| formula | symmetry | theory | magnetization M [Bohr magnetons per atom] |
|---|---|---|---|
| hexagonal Ba2Sr3Al6 | P-6m2 | DFT-r2SCAN | 0.0 |
| orthorhombic NaNiPuSe3 | Cmcm | DFT-r2SCAN | 0.0 |
| tetragonal Ca3FeAlZr2SiO12 | I-42d | r2SCAN+U | 0.0 |
| triclinic C6H14Cl5MoN2O2 | P-1 | r2SCAN+rVV10 | 0.0 |
| TiV2Al | P4/mmm | DFT-r2SCAN | 0.0 |